Calculated properties

DFT-PBE gives Cu replacing Ru (Cu_Ru) in B20 ruthenium monosilicide (1-in-32 replacement) a unit cell dimension a of 4.732 Å, a mean distance between the dopant and its 13 nearest neighbours of 2.691 Å and a lattice volume change on a per-atom basis of -0.250 %.
DFT-PBEsol gives hafnium tungsten oxide (HfWO5) (Pmm2, #25) a unit cell dimension a of 3.846 Å, a unit-cell parameter b of 13.20 Å and a unit-cell edge length c of 3.868 Å.